DFT results

HSE06 predicts that cubic ThP2O7 (2 1 0) (Pa-3, #205) (outermost layer a half-occupied layer of ThO, subsurface O, from the bulk band edges) has an ionisation energy of 8.6 eV.

r²SCAN gives a neutral C vacancy in cubic Mn3GaC (Pm-3m, #221) (in the carbon-rich limit) a ΔEf of 0.2 eV.

HSE06 gives the (001) surface of BaGd2PdO5 (P4/mbm) (ending in half a plane of O over Gd2O, from the bulk band edges) an electron affinity of 2.9 eV.

DD-RSH-CAM gives an O vacancy in orthorhombic CaSc2O4 (Cmcm, #63) (4c site (0, 0.45, 0.25)) (remark: further charges may be stable) a (+/2+) level relative to the valence band maximum of 3.78 eV, a (+/2+) level's depth below the conduction band minimum of 2.13 eV, a (0/+) level relative to the valence band maximum of 5.26 eV and a (0/+) level's depth below the conduction band minimum of 0.65 eV.